Simulation summary

gaseous W(CO)5(PH3), name: pentacarbonyl(phosphine)tungsten by r²SCAN-D4//ωB97X-D3(BJ) (remark: not checked against measurements; the ion is at best metastable) → adiabatic electron affinity (EA_a) 0.85 eV, first VDE of the corresponding monoanion 0.84 eV
gaseous C2F5Br, name: bromopentafluoroethane by r²SCAN-D4//ωB97X-D3(BJ) (remark: not checked against measurements) → adiabatic electron affinity (EA_a) 1.21 eV, first VDE of the corresponding monoanion 2.98 eV
gaseous Fe(dmbd), name: (2,3-dimethylbutadiene)iron by r²SCAN-D4//ωB97X-D3(BJ) (remark: not checked against measurements; a ground state's spin is unsure; the ion may have a lower form) → adiabatic electron affinity (EA_a) 0.54 eV, first VDE of the corresponding monoanion 0.86 eV
gaseous CdH2, name: cadmium dihydride by PBE0-D3(BJ)//ωB97X-D3(BJ) (remark: not checked against measurements; the ion is at best metastable) → adiabatic electron affinity (EA_a) -0.13 eV, first VDE of the corresponding monoanion 0.33 eV
gaseous Rh(OAc), name: (acetato)rhodium by PBE0-D3(BJ)//ωB97X-D3(BJ) (remark: not checked against measurements; a ground state's spin is unsure) → adiabatic electron affinity (EA_a) 0.98 eV, first VDE of the corresponding monoanion 1.35 eV
gaseous NbF2Cl, name: chlorodifluoroniobium by CCSD(T)//ωB97X-D3(BJ) (remark: not checked against measurements; a ground state's spin is unsure) → adiabatic electron affinity (EA_a) 1.29 eV, first VDE of the corresponding monoanion 1.83 eV
gaseous H2O2, name: hydrogen peroxide by CCSD(T)//ωB97X-D3(BJ) (remark: not checked against measurements) → adiabatic electron affinity (anion optimises to a rearranged structure) 1.15 eV, anion vertical detachment energy (after anion rearrangement) 3.03 eV
gaseous Ni(CO)2(NCMe), name: (acetonitrile)dicarbonylnickel by B2GP-PLYP-D3(BJ)//ωB97X-D3(BJ) (remark: not checked against measurements) → adiabatic electron affinity (EA_a) 0.27 eV, first VDE of the corresponding monoanion 1.06 eV